First-principles data

Formula & Symmetry & System & Functional & Remark & Result \\
\hline
CdAs2SnS6 & - & freestanding sheet, constrained to the CdP2SnS6 lattice & optB88-vdW & - & ionization potential (IP) 6.05 eV \\
VFe2P2 & Pbcm & - & PBE & - & cell parameter a 6.766 angstrom; b 6.760 angstrom; length of lattice vector c 4.960 angstrom \\
MnFe6Pt & P4/mmm & - & MACE-MPA-0 (machine-learned potential) & - & average volume per atom 12.5 Å^3/atom \\
CoH & Fm-3m & - & MACE-MPA-0 (machine-learned potential) & - & formation energy from the elements -0.04 eV/atom \\
ordered W0.5Mo0.5Co3 & P4/mmm & - & PBE & - & D_calc 11.32 g/cm^3; mean nearest-neighbor separation 2.540 angstrom; cell parameter a 3.595 angstrom; length of lattice vector c 7.190 angstrom; ⟨d⟩ from the W site to its 12 NNs 2.544 angstrom \\
MgCdZn2O4 & Pm & - & PBEsol & - & average electron effective mass 0.16 mₑ \\
Li4VH4 & I4/m & - & LDA & not the ground state & density of states within about 0.2 eV of the Fermi energy 0.106 states/eV per atom; spin polarisation in the vicinity of the Fermi level -86.69 %; highest spin magnetic moment among all atomic sites 2.205 μB \\
Al2SeS & P3m1 & at 4.5 GPa & r2SCAN+rVV10 & - & reciprocal of the direction-averaged inverse hole effective mass 0.439 mₑ \\